First-principles data

GeSi13 in #1, V(Si)^0 defect (site 3 of 7), 42-atom host supercell, Ge-rich regime; HSE (remark: doubtful: it includes the strain energy of another functional's geometry); formation energy 4.26 eV
WMoAs2Br2 in #156, Mo(W)^0 defect, relative to the pure elements, supercell of 24 atoms; r2SCAN+D3(BJ); formation energy -0.63 eV
V8Rh in I4/mmm, neutral V vacancy (next to 2 Rh and 6 V), 27-atom cell, Rh-rich; r²SCAN; formation energy 2.85 eV
Zr3Pd4Sb4 in #121, V(Zr)^0 defect (site 2 of 2), relative to the pure elements, supercell of 33 atoms; GGA-PBEsol; formation energy 3.77 eV
TaPtTe5 in #11, V(Te)^0 defect (2-fold site), relative to the pure elements, supercell of 28 atoms; rVV10; formation energy 1.66 eV
Nb14WMn in P4/mmm, neutral Mn-on-Nb antisite (site 4 of 5), 32-atom cell, from the pure elements; r²SCAN; formation energy 0.50 eV
Sc4ZrO in #2, He(i)^0 defect, relative to the pure elements, supercell of 36 atoms; r2SCAN+SOC (remark: doubtful: it includes the strain energy of another functional's geometry); formation energy 2.04 eV
Mg4Au3Ga in #123, V(Mg)^0 defect (8-fold site), relative to the pure elements, supercell of 32 atoms; HSE (remark: doubtful: it includes the strain energy of another functional's geometry); formation energy 1.64 eV
Zr3Pd2In in #123, V(Pd)^0 defect, relative to the pure elements, supercell of 24 atoms; HSE (remark: doubtful: it includes the strain energy of another functional's geometry); formation energy 2.59 eV
In4NPAs2 in #111, V(In)^0 defect, relative to the pure elements, supercell of 32 atoms; r²SCAN; formation energy 3.53 eV
Ga4B3P7 in #8, V(P)^0 defect (site 6 of 7), relative to the pure elements, supercell of 42 atoms; PBEsol+D3 (remark: doubtful: it includes the strain energy of another functional's geometry); formation energy 2.75 eV
H3CuZnO3Cl in #11, V(O)^0 defect (site 1 of 2), relative to the pure elements, supercell of 36 atoms; MS1 (remark: doubtful: it includes the strain energy of another functional's geometry); formation energy 3.15 eV
Zr2WMoS8 in Pm, neutral S vacancy (site 2 of 8), 24-atom cell, from the pure elements; r2SCAN+D3(BJ); formation energy 2.66 eV
LaYRu2Zn in #44, Ru(La)^0 defect, relative to the pure elements, supercell of 30 atoms; HSE (remark: doubtful: it includes the strain energy of another functional's geometry); formation energy 2.72 eV
Sc5CSe4 in #87, C(i)^0 defect, relative to the pure elements, supercell of 30 atoms; GGA-PBEsol; formation energy -0.48 eV
InSb5Te9 in P1, neutral Sb interstitial, 30-atom cell, from the pure elements; LDA (remark: doubtful: it includes the strain energy of another functional's geometry); formation energy 1.52 eV
BaP2O4H4 in Ccce, neutral H interstitial, 44-atom cell, from the pure elements; r2SCAN+D3(BJ); formation energy 2.68 eV
Y2Sc2CSb2 in I4/mmm, neutral Sb-on-Y antisite, 35-atom cell, from the pure elements; SOGGA (remark: doubtful: it includes the strain energy of another functional's geometry); formation energy 3.01 eV
Ti2TaNbC4 in #47, Ta(Ti)^0 defect, relative to the pure elements, supercell of 32 atoms; r2SCAN+SOC (remark: doubtful: it includes the strain energy of another functional's geometry); formation energy 0.65 eV
La2Ag2SiSn in #156, V(Si)^0 defect, relative to the pure elements, supercell of 24 atoms; PET-OMat-S (machine-learned potential) (remark: doubtful: the cells may differ in a second way, such as a distortion that only some of them made, so their differences needn't come from the stated change); formation energy 1.98 eV
theta-Al2O3, V(Al)^0 defect (4-fold site), 30-atom host supercell, O-rich regime; MACE-MPA-0 (machine-learned potential); formation energy 4.39 eV
Ca2PdAu3In2 in #156, V(Au)^0 defect (next to 3 Au, 4 Ca, 3 In and 1 Pd), relative to the pure elements, supercell of 32 atoms; r2SCAN+SOC (remark: doubtful: it includes the strain energy of another functional's geometry); formation energy 1.06 eV
Ti4AuSiN2 in #187, Si(Au)^0 defect, relative to the pure elements, supercell of 32 atoms; r²SCAN; formation energy 0.11 eV
Mg8In in I4/mmm, neutral Mg vacancy (next to 1 In and 11 Mg), 27-atom cell, Mg-rich; LDA (remark: doubtful: it includes the strain energy of another functional's geometry); formation energy 0.97 eV
Ga3BN3P in P3m1, neutral Ga vacancy (site 1 of 3), 32-atom cell, from the pure elements; r2SCAN+D4; formation energy 6.10 eV
CdHg3ZnSe5 in Imm2, neutral Zn-on-Hg antisite (site 1 of 3), 30-atom cell, from the pure elements; PET-MAD-S 1.6 (machine-learned potential); formation energy -1.16 eV
RuIrO4 in #65, O(i)^0 defect, relative to the pure elements, supercell of 24 atoms; HSE (remark: doubtful: it includes the strain energy of another functional's geometry); formation energy 4.70 eV
MgScPt in #62, Sc(Mg)^0 defect, relative to the pure elements, supercell of 24 atoms; rev-vdW-DF2 (remark: doubtful: it includes the strain energy of another functional's geometry); formation energy -0.17 eV
Sc3SiS2 in #71, Si(S)^0 defect, relative to the pure elements, supercell of 30 atoms; SOGGA (remark: doubtful: it includes the strain energy of another functional's geometry); formation energy 2.72 eV
KLaIn2Cl6 in R3, neutral Cl vacancy (site 1 of 2), 30-atom cell, from the pure elements; r²SCAN; formation energy 4.14 eV
Nb2VMo in #216, neutral antisite vanadium on the Nb sublattice (next to 4 Mo and 4 Nb), relative to the pure elements, supercell of 32 atoms; HSE (remark: doubtful: it includes the strain energy of another functional's geometry); formation energy 0.07 eV
Ca3As2P in #189, As(P)^0 defect, relative to the pure elements, supercell of 36 atoms; r²SCAN; formation energy 0.03 eV